Simulation summary

Crystal & System & Theory & Remark & Activation energy of the vacancy hop relative to Cu's own (barrier difference less binding) [eV] \\
\hline
Ti-for-Cu substitution in amorphous Cu$_{50}$Ta$_{50}$ & mean across local environments, one per site & DFT-r2SCAN & this method missed its lab check; a learned potential made the glass; only 1 site gave a value; sites were chosen for an easy hop of the host's atom & -0.37 \\
Mo-for-Cu substitution in amorphous Cu$_{50}$Zr$_{50}$ & mean across local environments, one per site & RPBE on r2SCAN geometries & the same calculation in r2SCAN missed its lab check; a learned potential made the glass; some hops end in hardly any well; some hops differ from the host atom's; only 1 site gave a value; sites were chosen for an easy hop of the host's atom & -0.39 \\
Ru on Cu's site in amorphous Cu50Zr50 & mean over sites & RPBE on r2SCAN geometries & the same calculation in r2SCAN missed its lab check; a learned potential made the glass; some hops end in hardly any well; only 1 site gave a value; sites were chosen for an easy hop of the host's atom & -0.04 \\